Calculated properties

HSE06 on r2SCAN geometries gives a Zn atom (neighbours O at 1.98, 2.00, 2.03, 2.10 and 2.40 Å; nearest metal Ga at 2.88 Å; 4.21 Å from the defect) at an O vacancy holding two H (charge +1; as two H on metals; the missing O was bonded to 2 In, 1 Ga and 1 Zn; nearest metals In at 2.1 Å, Zn at 2.2 Å, Ga at 2.3 Å, In at 2.7 Å and Zn at 3.1 Å) in InGaZnO$_4$ with an amorphous structure (remark: a learned potential made the glass; the structure isn't a minimum in HSE06; this form is never the stable one in HSE06) a s-like net spin within the atom's PAW radius of 0.003 electrons, a p-projected spin density integrated over the atomic PAW sphere of 0.005 electrons and a net spin of d character in the atom's projector augmented-wave sphere of 0.005 electrons.